Computed values

| crystal | space group | system | method | remark | E$_f$ [eV] |
|---|---|---|---|---|---|
| AlNbPd$_5$ | P4/mmm | neutral native aluminum interstitial, 28-atom host supercell, chemical potentials taken from the elemental phases | DFT-r2SCAN | - | -0.42 |
| MoSe$_6$Te$_2$W$_3$ | Imm2 | neutral molybdenum antisite on the tellurium site, 24-atom host supercell, chemical potentials taken from the elemental phases | r2SCAN+rVV10 | - | 4.17 |
| La$_4$PoTe$_3$ | Pm$\bar{3}$m | neutral lanthanum vacancy (next to 2 Po and 4 Te), 32-atom host supercell, chemical potentials taken from the elemental phases | DFT-HSE06 | doubtful: it includes the strain energy of another functional's geometry | 1.30 |
| tetragonal sodium tetrathioantimonate | - | neutral antimony vacancy, 32-atom host supercell, chemical potentials taken from the elemental phases | DFT-HSE06 | - | 6.35 |